Calculated properties

Within r2SCAN meta-GGA, GaNiSr [C2/m, no. 12] is found to have a worst-axis ρ$_{0λ}$ of 29.9 ×10⁻¹⁶ Ω m².
Within r2SCAN meta-GGA, Mg$_2$PdSn [P6$_3$/mmc, no. 194] is found to have a V$_{zz}$ at the Mg nucleus of -0.46 ×10²¹ V/m², an EFG asymmetry (Mg) of 0.00, a Mg quadrupolar coupling magnitude of 2.20 MHz, a highest-frequency Mg NQR line of 0.659 MHz, a V$_{zz}$ at the Pd nucleus of 3.26 ×10²¹ V/m² and an EFG asymmetry (Pd) of 0.00.
Cu$_2$F$_{12}$Ra$_2$V [P$\bar{1}$, no. 2] was studied in r²SCAN+U, where its minimum vanadium–fluorine bond distance d$_{min}$ equals 1.79 angstrom, its minimum copper–fluorine bond distance d$_{min}$ equals 1.86 angstrom and its minimum radium–fluorine bond distance d$_{min}$ equals 2.78 angstrom.
Ca$_2$CoGe$_4$Ir$_3$ [P$\bar{4}$m2, no. 115] was studied in r2SCAN meta-GGA, where its logarithmic volume derivative of the magnetic moment equals 13.9 and its bulk modulus (K) equals 129 GPa.
Within r²SCAN+rVV10, CsRbNa2Br4 [P2/m] is found to have an energy above the hull (EAH) of 52 meV/atom, a cohesive energy E$_c$ of 3.08 eV atom⁻¹ and a ρ$_{calc}$ of 3.60 g/cc.
Within r2SCAN meta-GGA, ErMnSi [Pnma, no. 62] is found to have an average volume per atom of 18.5 Å³/atom.
Within r²SCAN shifted to the HSE06 gap, AcH$_3$O$_3$ [P6$_3$/m, no. 176] is found to have a direct absorption onset at α = 1 μm⁻¹ of 5.11 eV, a calculated absorption threshold measured from the band-gap energy of 0.05 eV, a direct absorption onset at α = 10 μm⁻¹ of 6.60 eV, a direct absorption coefficient at 589 nm of 0.00 per μm and an ideal solar conversion efficiency of a 0.5 micron thick PV cell without phonon-assisted absorption of 0.0 %.
As$_4$Fe$_3$Rh [Pm, no. 6] was studied in r2SCAN meta-GGA, where its V$_{zz}$ at the Rh nucleus equals 1.15 ×10²¹ V/m² and its EFG asymmetry (Rh) equals 0.79.
Within r²SCAN+U, As$_3$Cu$_4$O$_{12}$Pb [P$\bar{1}$, no. 2] is found to have a minimum arsenic–oxygen bond distance d$_{min}$ of 1.68 angstrom, a minimum copper–oxygen bond distance d$_{min}$ of 1.91 angstrom and a minimum lead–oxygen bond distance d$_{min}$ of 2.50 angstrom.
Within r²SCAN+U, CuMg$_{14}$MnO$_{16}$ [Pmmm, no. 47] is found to have a DOS at E$_F$ of 0.074 per eV per atom.
C8HCsN4O2 [P-1] was studied in HSE06 hybrid DFT, where its calculated minimum vertical gap between the valence and conduction bands equals 2.46 eV and its calculated band gap in the presence of spin-orbit coupling equals 2.43 eV.
Cu$_2$GeNb$_2$Si [P4mm, no. 99] was studied in r2SCAN meta-GGA, where its DOS at E$_F$ equals 0.17 per eV per atom.
BiS$_2$Zr [C2/c, no. 15] was studied in r2SCAN meta-GGA, where its Zr quadrupolar coupling magnitude equals 18.1 MHz, its highest-frequency Zr NQR line equals 5.39 MHz, its V$_{zz}$ at the S nucleus equals 5.36 ×10²¹ V/m², its EFG asymmetry (S) equals 0.05, its S quadrupolar coupling magnitude equals 8.99 MHz and its highest-frequency S NQR line equals 4.50 MHz.
α-ITe [P$\bar{1}$, no. 2] was studied in r²SCAN+rVV10 shifted to the HSE06 gap, where its refractive index at 589 nm for light polarized at 34° to a equals 4.18, its principal index of refraction at λ = 589 nm with vibration direction 47° from c equals 4.31 and its principal index of refraction at λ = 589 nm with vibration direction 44° from c equals 4.65.
BCuIr$_2$ [Cmcm, no. 63] was studied in r2SCAN meta-GGA, where its CIELAB lightness equals 77, its a* coordinate in CIELAB color space equals 0.00, its colour coordinate b* equals 0.00 and its CIELAB chroma equals 0.00.
Within r2SCAN meta-GGA, Ca$_3$Ge$_2$In$_3$Pd [P$\bar{6}$2m, no. 189] is found to have a real permittivity ε′ at 633 nm of 5.9 and an optical dielectric constant (imaginary part, 633 nm) of 30.